| compound | system | functional | remark | isotropic ⁵⁷Fe hyperfine coupling constant A_iso [MHz] | anisotropic ⁵⁷Fe hyperfine coupling constant b (A∥ = a + 2b) [MHz] |
|---|---|---|---|---|---|
| GaN | Fe-In pair (Fe_Ga–In_Ga), charge +1, spin 2, about Cs symmetry, nucleus: Fe with 4 N at 1.89 to 1.94 Å, part of the defect and with the most spin | PBEsol on HSE06 geometries | transition-metal guests' couplings missed their lab check; the orbital term is left out, and may be large | -11.3 | 1.66 |